First-principles data

Crystal	Symmetry	Case	Functional	Remark	Result
reaction Si₃H₈* → SiH₃SiHSiH₃* + H* on Si-terminated TaSi₂(101̄2) precovered with 7.9 CH₃ per nm²	-	surface cell area 1.53 nm²	RPBE//rev-vdW-DF2	the layer has a lower arrangement that the search missed; the saddle has no imaginary mode on a rigid slab; the surface itself rearranges; counts from the reactant's rearranged layer; the top may be too high, as its layer is in a higher form than the reactant's; the saddle is mainly another motion than the bond's breaking; it binds differently on the clean surface; further bonds break past the saddle	TS energy shift, covered minus clean surface, gas-referenced 3.03 eV
ZnO(101̄0)-supported Ni_5 (clean surface, wurtzite phase)	-	adsorbed without reacting with the surface	r2SCAN+rVV10	this method missed its lab check	ΔE(upright or heaped − flat-lying) 0.28 eV
ZnInGaO4	R3m	Ta on Ga's site, ordered model, charge +2	HSE06 (partly with r2SCAN force constants) + T-matrix	not checked against measurements; the defect's scattering is probably a little low; a charged defect's resonance can depend on the cell's size; the real, disordered material conducts heat much less well	f_res,min from the phonon scattering phase shifts, sharp or broad resonance 3.1 THz
InAlP₂:Mg (P-4m2, [Mg] = 3.4×10²⁰ cm⁻³, 3.12% of Al sites)	-	non-SOC calculation, ordered alloy host at its undoped r2SCAN lattice constants, periodic neutral impurity array	LAK on r2SCAN geometries	not checked against measurements	ratio of free-hole concentration to dopant concentration 1
iron monoaluminide	Pm3̄m, cubic	stretched along [111], otherwise unconstrained	r2SCAN	a lower, probably false magnetic state was set aside; run without spin, though a magnetic state lies lower at the highest stress	transverse strain ε⊥ orthogonal to [11̄0] and the load under an applied tensile strain of 1% -0.2 %; transverse strain ε⊥ orthogonal to [11̄0] and the load under an applied tensile strain of 2.5% -0.5 %; transverse strain ε⊥ orthogonal to [11̄0] and the load under an applied tensile strain of 5% -0.9 %; transverse strain ε⊥ orthogonal to [11̄0] and the load under an applied tensile strain of 7.5% -1.3 %; transverse strain ε⊥ orthogonal to [11̄0] and the load under an applied tensile strain of 10% -1.8 %; transverse strain ε⊥ orthogonal to [11̄0] and the load under an applied tensile strain of 12.5% -2.3 %
acid dissociation [Mn(C₅H₇O₂)(H₂O)₄]⁺ ⇌ [Mn(C₅H₇O₂)(OH)(H₂O)₃] + H⁺ in water	-	ligand, in any protonation state: acetylacetonate	PBE0-D3(BJ)/SMD//B3LYP-D4 with 12 explicit outer waters	the same calculation in ωB97M-V/SMD missed its lab check; the method's mean absolute error on like measurements is 2.2 log units	negative base-10 logarithm of the acid dissociation constant at 25 °C 7.7
homogeneous gas reaction in which Pt(CH₂CHCH₂)₂ oxidatively adds CH₃OH to afford PtH(CH₂CHCH₂)₂(CH₃O)	-	-	transition-state theory with Eckart tunneling on ωB97M-V//ωB97X-D3(BJ)	this method missed its lab check on rates; may be far slower at low pressure	log10 rate constant (cm3 molecule-1 s-1, 100 °C, high-P limit) -40.8; log10 rate constant (cm3 molecule-1 s-1, 200 °C, high-P limit) -35.1; log10 rate constant (cm3 molecule-1 s-1, 300 °C, high-P limit) -31.3; log10 rate constant (cm3 molecule-1 s-1, 400 °C, high-P limit) -28.6
gaseous SnMe(OMe)2	-	name: dimethoxo(methyl)tin	binary-encounter-Bethe (BEB) theory on G0W0 levels//ωB97X-D3(BJ)	not checked against measurements	peak position of the electron-impact ionization cross section 74 eV
hydroxylated monoclinic HfO₂ (1̄11) with terminal and bridging OH densities of 2.3 and 2.3 nm⁻² respectively	-	reaction O-H* + BCl3 → O-BCl2* + HCl (first ligand exchange), 1.31 nm² supercell	RPBE//r2SCAN+rVV10	not checked against measurements; includes a rearrangement of the surface; other bonds change too	adsorption energy E_ads of the reactant (negative = exothermic) -0.84 eV
bare In₀.₅Ga₀.₅As(110)	-	reaction AsH3(g) → AsH2* + H* (dissociative adsorption; AsH2 goes to the Ga atom and H to the As atom) at two bonded surface atoms (bare Ga and bare As), 1.46 nm² surface cell	r2SCAN+rVV10	one random arrangement of the alloy	As-Ga bond length of the newly formed bond in the product 2.43 Å; H-As bond length of the newly formed bond in the product 1.55 Å
amorphous In-Ga-Zn oxide (In:Ga:Zn = 10:1:1)	-	O atom (bonded to 3 In and 1 Zn; 3.66 Å from the defect) at an O vacancy with one H 2.5 Å away (charge -1; as H on metal; the missing O was bonded to 2 In and 1 Ga; the metals nearest to the vacant site are In at 1.4 Å, Ga at 1.6 Å, In at 2.2 Å, In at 3.2 Å and In at 3.5 Å)	r2SCAN	not checked against measurements; a learned potential made the glass; metals trap two of the electrons, and in HSE06 such forms are almost never as stable as charge +1; without the cell's charged background, about 0.2 eV higher per unit of positive charge; with the core hole its sign may differ	ΔEB(O 1s, initial state) with respect to the pristine-film O average -0.17 eV; defect-induced initial-state shift in the O 1s binding energy of the same atom 0.08 eV
bare Al(111)	-	ordered monolayer of the phosphonic acid C6H7O3P (R-PO(OH)2 → RPO3* + H2, R = phenyl)	optB88-vdW on rev-vdW-DF2 geometries	not checked against measurements; a thicker slab binds a little more weakly; a small difference, which magnifies errors; at one density or more, the molecules pull a cation off the surface, and may etch it	incremental reaction energy per added molecule (4.15 → 4.84 nm⁻², negative if exothermic) -10.4 eV